## sodium osmium tantalum oxide (Na2OsTaO6) (P21/c), transition: Néel
r2SCAN linear response results
Weiss constant θ from linear-response Jij: -836 K
energy width of the spin-wave dispersion from a linear-response (LR) calculation: 270 meV
spin-wave velocity (linear response): 108.9 km/s

## CuSeS8 (C2)
GGA-PBE results
atomic volume: 38.1 A^3/atom

## AuHg3O2Br (Cc)
HSE results
calculated Eg^dir: 1.93 eV

## thallium antimonide (TlSb) (Pm-3m)
r2SCAN+rVV10 results
volumetric mass density: 9.57 g/cm3
energy relative to competing phases: 215 meV per atom
energy of cohesion: 2.38 eV/atom
DOS at EF: 0.54 per eV per atom

## Cs6AuBiF2 (Fm-3m)
r²SCAN results
G: 9 GPa
E: 22 GPa

## cesium strontium indium selenide (CsSrInSe3) (Cmcm)
r2SCAN+rVV10 results
calculated Eg^dir: 1.67 eV

## AuSiP (R3m)
GGA-PBE results
enthalpy of formation: -0.22 eV/atom

## Hf-Hg-Zn compound HfHgZn (P63/mmc)
r²SCAN results
volumetric mass density: 13.32 g/cm3
energy relative to competing phases: 54 meV per atom
energy of cohesion: 2.92 eV/atom
DOS at EF: 0.68 per eV per atom

## In2AlClF4 (P4/mmm)
r2SCAN+rVV10 results
enthalpy of formation: -2.63 eV/atom

## potassium scandium vanadium oxide (KScV3O5) (Pm)
r2SCAN+U results
enthalpy of formation: -2.49 eV/atom

## CsPbBiBr6 (P312)
r²SCAN results
optical dielectric constant calculated with r2SCAN: 3.50

## EuOHCl (P63mc)
GGA-PBE results
atomic volume: 18.6 A^3/atom

## ZrB6 (Pm-3m)
GGA-PBE results
volumetric mass density: 3.90 g/cm3
energy relative to competing phases: 413 meV per atom
energy of cohesion: 6.27 eV/atom
DOS at EF: 0.26 per eV per atom

## MgFe2O4 (Fd-3m)
r2SCAN+U results
volumetric mass density: 4.38 g/cm3
measured: density = 4.48 g/cm³ (magnesioferrite)

## iron rhenium nitride (FeReN2) (P-6m2)
r²SCAN results
enthalpy of formation: -0.07 eV/atom

## Pa4C3 (R-3m)
r²SCAN results
atomic volume: 17.6 A^3/atom